Within HISS, an O vacancy with 2 Al substituting for 2 neighboring Hf near the a-HfO₂/a-In₂O₃ interface (1.0 Å into the amorphous HfO2 from interface 1) (remark: one site in one model; the same calculation in HSE06 missed its lab check) is found to have a defect level (+2/0) above EV of a-In₂O₃ of 1.77 eV.